Calculated properties

Compound & Symmetry & Theory & Result \\
\hline
Fe$_{5}$Sn & P$\bar{3}$m1 & DFT-r2SCAN & average QTAIM charge of Fe 0.02 e; average QTAIM charge of Sn -0.09 e \\
NaS$_{2}$Zr & R$\bar{3}$m & DFT-r2SCAN & average QTAIM charge of Na 0.86 e; average QTAIM charge of Zr 1.96 e; average QTAIM charge of S -1.41 e \\
ordered LaIn$_{0.2}$Al$_{0.8}$ & P4/mmm & DFT-r2SCAN & average QTAIM charge of La 1.12 e; average QTAIM charge of In -1.11 e; average QTAIM charge of Al -1.12 e \\
Se$_{4}$Ta$_{3}$Te$_{2}$ & P$\bar{6}$m2 & r²SCAN+rVV10 & average QTAIM charge of Ta 1.52 e; average QTAIM charge of Te -0.58 e; average QTAIM charge of Se -0.85 e \\
PdH & Fm-3m & DFT-r2SCAN & average QTAIM charge of Pd 0.10 e; average QTAIM charge of H -0.10 e \\
Ca$_{2}$Pt$_{3}$Y & Cmmm & DFT-r2SCAN & average QTAIM charge of Ca 1.37 e; average QTAIM charge of Y 1.76 e; average QTAIM charge of Pt -1.50 e \\
AuF$_{16}$H$_{4}$Sb$_{2}$ & P$\bar{1}$ & r²SCAN+rVV10 & average QTAIM charge of Au 1.30 e; average QTAIM charge of Sb 3.40 e; average QTAIM charge of H 0.77 e; average QTAIM charge of F -0.70 e \\
Cu$_{5}$MnZn$_{8}$ & C2 & DFT-r2SCAN & average QTAIM charge of Mn 0.63 e; average QTAIM charge of Cu -0.22 e; average QTAIM charge of Zn 0.06 e \\
BaSrPtSi & R3m & r²SCAN+rVV10 & average QTAIM charge of Ba 0.95 e; average QTAIM charge of Sr 0.90 e; average QTAIM charge of Pt -1.69 e; average QTAIM charge of Si -0.16 e \\
CaNi2RuGa4 & R-3m & DFT-r2SCAN & average QTAIM charge of Ca 1.37 e; average QTAIM charge of Ni -0.43 e; average QTAIM charge of Ru -0.67 e; average QTAIM charge of Ga 0.04 e \\
CuIrSc$_{3}$ & Cmcm & DFT-r2SCAN & average QTAIM charge of Sc 1.33 e; average QTAIM charge of Ir -2.69 e; average QTAIM charge of Cu -1.30 e \\
glycine silver nitrate & P2$_{1}$, #4 & r²SCAN+rVV10 & average QTAIM charge of Ag 0.69 e; average QTAIM charge of C 1.01 e; average QTAIM charge of O -0.84 e; average QTAIM charge of N -0.13 e; average QTAIM charge of H 0.35 e \\
Fe$_{4}$Ni$_{3}$Pt & Pmma & DFT-r2SCAN & average QTAIM charge of Fe 0.44 e; average QTAIM charge of Ni -0.22 e; average QTAIM charge of Pt -1.09 e \\
ordered W$_{0.5}$Mo$_{0.5}$ & C2/m & DFT-r2SCAN & average QTAIM charge of W -0.08 e; average QTAIM charge of Mo 0.08 e \\
ScMgZrAl & F-43m & DFT-r2SCAN & average QTAIM charge of Sc 1.25 e; average QTAIM charge of Mg 1.30 e; average QTAIM charge of Zr 0.04 e; average QTAIM charge of Al -2.58 e \\
ordered InI$_{0.25}$Br$_{0.75}$ & Cmmm & r²SCAN+rVV10 & average QTAIM charge of In 0.69 e; average QTAIM charge of I -0.62 e; average QTAIM charge of Br -0.72 e \\